First-principles data

rev-vdW-DF2 gives the band of the Si-O stretch of OH bonded to Si (one mode per cell) at the reacting site after the step O-H* + Hf(NEtMe)4 → O-Hf(NEtMe)3* + HNEtMe on OH/H-terminated Si(100)-(2×1) (one of each per dimer, all OH on the same side of the dimer row) (1.2 nm² supercell) (remark: not checked against measurements; the product may have lower forms) an infrared intensity (per cell, field normal to the surface) of 12 km/mol. GGA-PBEsol predicts that the band of the O-H stretch of hydrogen-bonded OH bonded to Si (one mode per cell) at the reacting site after the step O-HfCl3* + NH3 → O-HfCl2(NH2)* + HCl (earlier: HfCl4 binds at O-H and loses Cl as HCl) on α-cristobalite SiO2(101) with 4.9 single silanols per nm² (1.6 nm² cell) (remark: not checked against measurements; the product may have lower forms) has an infrared intensity (per cell, field normal to the surface) of 410 km/mol. GGA-PBEsol gives the band of the antisymmetric Si-N stretch of NH bonded to two Si (one mode per cell) at the reacting site after the step N-H* + SiMe3(NMe2) → N-SiMe2(NMe2)* + CH4 on β-Si3N4(0001) covered with NH2 (6.0 nm⁻²) and NH (6.0 nm⁻²) (1.5 nm² supercell) (remark: not checked against measurements; the product may have lower forms) an infrared intensity (per cell, field normal to the surface) of 100 km/mol. GGA-PBEsol predicts that the band of the wag of SiH2 bonded to Cl and O (mixed with the scissor of SiH2 bonded to Cl and O; bend of OH bonded to two Al; one mode per cell) at the reacting site after the step O-H* + SiH2Cl2 → O-SiH2Cl* + HCl on hydroxylated α-Al2O3(0001), with 15.3 bridging OH per nm² (1.4 nm² cell) (remark: not checked against measurements; the product may have lower forms; rough, from few k-points) has an infrared intensity (per cell, summed over both in-plane directions) of 230 km/mol.